First-principles data

ZnTe (F4̄3m) (applied [110]–[001] shear of +2.25%) was studied in r2SCAN meta-GGA, where its energy relative to the unstrained cell equals 1.554 meV/atom and its shear stress equals 0.760 GPa.
Within r2SCAN meta-GGA, MnAsSe₄ (P1̄) is found to have a net moment of 0.40 μB per atom.
Within r2SCAN meta-GGA, VB (Pnma) (lattice fixed to that of MnB) is found to have a calculated band gap of 0.00 eV. As measured, unstrained VB (Cmcm) has a band gap of 0 eV (metallic, no gap).
NiNbMo (Ima2) was studied in DFT-LDA, where its density of states within about 0.2 eV of the Fermi level equals 0.986 states/eV per atom.
Within DFT (PBEsol), ZrTiAu (Imma) is found to have a lowest optical phonon at the zone centre (negative if imaginary) of 40.38 cm⁻¹.
Within DFT (PBEsol), ordered HgGe₀.₅Si₀.₅As₂ (I4̄) (under uniaxial strain of +2% in the [001] direction, other dimensions fixed) is found to have an energy relative to the unstrained cell of 2.548 meV/atom and a uniaxial stress, positive in tension of 1.653 GPa.
Within vdW-DF3-opt2, AgLiPtSb (F4̄3m) (lattice fixed to that of PtPdAgSb) is found to have a calculated band gap of 0.00 eV.
Within MS-PBEl, ZrSc₂Ba₃S₇O₂ (C2/m) (remark: doubtful: it includes the strain energy of another functional's geometry) is found to have an energy of mixing from Ba3Sc2ZrO9 and Ba3Sc2ZrS9 in the P-3m1 structure of -48.89 meV/atom.